Simulation summary

crystal & space group & case & method & remark & result & measured \\
\hline
CuAu-ordered GaAlAs2 & P-4m2 & Cr on Al's site, an ordered alloy & HSE06 & less sure for a partly filled d or f shell; this method missed its lab check & donor level (+/0) above E_v 0.23 eV; donor level (+/0) below E_c 1.61 eV; acceptor level (0/-) above E_v 0.83 eV; acceptor level (0/-) below E_c 1.02 eV & - \\
Pb2ZrTiO6 & R3m & Mo on Zr's site & HSE06 & less sure for a partly filled d or f shell; the carriers may be the host's own; a charge may not be stable; the host's gap is unsure & transition level (-/3-) above E_v 3.20 eV; transition level (-/3-) below E_c 0.73 eV & - \\
IGZO (InGaZnO₄) & P2/m & Ga interstitial (Gaᵢ), with its cations ordered, net spin 1 μB at charge +2 and 0 μB at charge +1, in a metastable form at charge +2 & DD-r²SCAN & one charge is never the lowest (negative U); the same atoms are lower as another defect & double donor level (2+/+) above E_v 3.18 eV; double donor level (2+/+) below E_c 0.90 eV & - \\
diamond-cubic germanium & - & Fe substitutional (FeGe), net spin 5 μB at charge -1 and 4 μB at charge -2 & DD-r²SCAN & - & double acceptor level (-/2-) above E_v 0.61 eV; double acceptor level (-/2-) below E_c 0.09 eV & Ge (Fd-3m): defect level above the valence band = 0.34 eV (for Fe, double acceptor, first ionization), defect level below the conduction band = 0.27 eV (for Fe, second level of double acceptor) \\
bixbyite dysprosium oxide & - & Sb atom occupying a Dy lattice site (SbDy), on the 8a site with 6 O neighbours at a mean 2.28 Å & HSE06 & the host's gap may be too narrow; 4f levels left out & transition level (2+/0) above E_v 3.25 eV; transition level (2+/0) below E_c 2.23 eV; transition level (0/2-) above E_v 4.69 eV; transition level (0/2-) below E_c 0.79 eV & - \\
alpha-AlF3 & R-3c & As on F's site & DD-RSH-CAM & the host's gap may be too wide & acceptor level (0/-) above E_v 10.64 eV; acceptor level (0/-) below E_c 4.87 eV; double acceptor level (-/2-) above E_v 12.85 eV; double acceptor level (-/2-) below E_c 2.67 eV & - \\
cubic Y2O3 & Ia-3 & interstitial Si & G0W0 from r²SCAN + r²SCAN relaxation energies & a lower state may be missing; a charge may not be stable; the host's gap may be too narrow; a doubtful quasiparticle; not converged with the cell's size; not checked against measurements & acceptor level (0/-) above E_v 5.29 eV & - \\
ScAl₇N₈ & Cm & interstitial Zn (Znᵢ), an ordered alloy & DD-RSH-CAM & a lower state may be missing; not converged with the cell's size; a charge may not be stable; this method missed its lab check & acceptor level (0/-) above E_v 5.72 eV; acceptor level (0/-) below E_c 0.30 eV & - \\
an adatom of Ag on free-standing monolayer 2H-WSe2 & - & - & HSE06 & such values missed their lab check & donor level (+/0) above E_v 0.78 eV; donor level (+/0) below E_c 1.30 eV; charge-state transition energy E(+1/0) on the absolute vacuum scale -4.70 eV; acceptor level (0/-) above E_v 2.16 eV; acceptor level (0/-) below E_c -0.08 eV; charge-state transition energy E(0/-1) on the absolute vacuum scale -3.31 eV & - \\
Ta substitution at Mo paired with a neighbouring H adatom, free-standing 2D 2H-MoSe₂ & - & - & rev-vdW-DF2 & the same atoms are lower as another defect; such values missed their lab check & acceptor level (0/-) above E_v 1.66 eV; acceptor level (0/-) below E_c -0.17 eV; charge-state transition energy E(0/-1) on the absolute vacuum scale -3.88 eV & - \\
an extra In atom in porous organosilicate glass (SiCOH) with two methyl groups to three Si & - & mean over cells' lowest sites & r²SCAN+rVV10 on r²SCAN geometries & not checked against measurements; the glass is a bond-switching model; inside a band & double donor level (2+/+) above E_v -0.52 eV & - \\
disilicon dinitride oxide (Si₂N₂O) & Cmc2₁ & B atom occupying a Si lattice site (BSi), in its lowest form at each charge & DD-r²SCAN & not checked against measurements & donor level (+/0) above E_v 1.17 eV; pressure dependence of the (+1/0) level above E_V, d(E_T − E_V)/dP 12 meV/GPa; pressure coefficient of E_C − ε(+1/0) 51 meV/GPa & - \\
zirconia (ZrO₂) & P4₂/nmc & interstitial Ar (Arᵢ) & HSE06 & a lower state may be missing; the carriers may be the host's own; the host's gap may be too narrow; this method missed its lab check & transition level (4+/2+) above E_v 1.62 eV; transition level (4+/2+) below E_c 4.11 eV; transition level (2+/0) above E_v 2.29 eV; transition level (2+/0) below E_c 3.45 eV; acceptor level (0/-) above E_v 5.38 eV; acceptor level (0/-) below E_c 0.36 eV & - \\
ζ-niobium pentoxide & - & Cr atom occupying a Nb lattice site (CrNb) & r²SCAN with HSE06 band edges & less sure for a partly filled d or f shell; a charge may not be stable; the host's gap is unsure; this method missed its lab check & acceptor level (0/-) above E_v 2.24 eV; acceptor level (0/-) below E_c 1.82 eV; double acceptor level (-/2-) above E_v 2.28 eV; double acceptor level (-/2-) below E_c 1.78 eV & - \\
interstitial Rh atom in amorphous hydrogenated silicon nitride, a-SiN:H, containing 20 at.% H & - & mean over cells' lowest sites & PBEsol on r²SCAN geometries & not checked against measurements; the glass is a bond-switching model; the guest binds to a flaw of the glass in some cells; inside a band & triple donor level (3+/2+) above E_v -0.42 eV; double donor level (2+/+) above E_v -0.14 eV & - \\
beta-silicon nitride & - & N interstitial (Nᵢ), in its lowest form at each charge & HSE06 & not checked against measurements & acceptor level (0/-) above E_v 2.13 eV; pressure dependence of the (0/-1) level above E_V, d(E_T − E_V)/dP -25 meV/GPa; pressure coefficient of E_C − ε(0/-1) 39 meV/GPa & - \\
alpha-gallium nitride & - & Be atom occupying a Ga lattice site (BeGa), in its lowest form at each charge & HSE06 & not checked against measurements & acceptor level (0/-) above E_v 0.41 eV; pressure dependence of the (0/-1) level above E_V, d(E_T − E_V)/dP -23 meV/GPa; pressure coefficient of E_C − ε(0/-1) 61 meV/GPa & GaN (P63mc): defect level above the valence band = 1.1 eV (for Be, acceptor, approximate, from broad PL band assuming conduction band to acceptor recombination, photoluminescence) \\
isolated Ga atom dissolved in a-SiOₓ of composition x = 1.5 & - & mean over cells' lowest sites & r2SCAN & not checked against measurements; the glass is a bond-switching model; a charge between them is left out, as it didn't stay on the guest; inside a band & transition level (3+/+) above E_v -0.97 eV & - \\
a-InGaZnO (In:Ga:Zn = 10:1:1) with one O atom replaced by N & - & at an O site originally bonded to Ga at 1.84 Å, In at 2.04 Å, In at 2.14 Å & HSE06 & a learned potential made the glass; not checked against measurements, and a related check on crystals missed; one site in one model & transition level (+/-) above E_v 1.41 eV & - \\
alpha-beryllium oxide & - & Cl atom occupying an O lattice site (ClO) & HSE06 & the host's gap may be too narrow; this method missed its lab check & transition level (+/-) above E_v 8.28 eV; transition level (+/-) below E_c 1.28 eV & - \\
cubic boron nitride & - & W atom occupying a B lattice site (WB) & r²SCAN with HSE06 band edges & spin-orbit coupling matters here, and is left out; less sure for a partly filled d or f shell; the host's gap may be too narrow & donor level (+/0) above E_v 4.42 eV; donor level (+/0) below E_c 1.37 eV & - \\
3C-SiC & F-43m & Zn on C's site & r²SCAN with HSE06 band edges & an unsure finite-size correction; a charge may not be stable & transition level (4+/3+) above E_v 0.40 eV; transition level (4+/3+) below E_c 1.82 eV; triple donor level (3+/2+) above E_v 0.60 eV; triple donor level (3+/2+) below E_c 1.63 eV & - \\
S vacancy filled by CN in a freestanding 2H-MoS₂ monolayer & - & - & r²SCAN+rVV10 & such values missed their lab check & donor level (+/0) above E_v 0.63 eV; donor level (+/0) below E_c 1.13 eV; charge-state transition energy E(+1/0) on the absolute vacuum scale -5.53 eV; acceptor level (0/-) above E_v 1.58 eV; acceptor level (0/-) below E_c 0.19 eV; charge-state transition energy E(0/-1) on the absolute vacuum scale -4.58 eV & - \\
α-GeTe & R3m & interstitial Cr & DD-RSH-CAM & a lower state may be missing; spin-orbit coupling matters here, and is left out; less sure for a partly filled d or f shell; a charge may not be stable; this method missed its lab check & double donor level (2+/+) above E_v 0.08 eV; double donor level (2+/+) below E_c 0.47 eV & - \\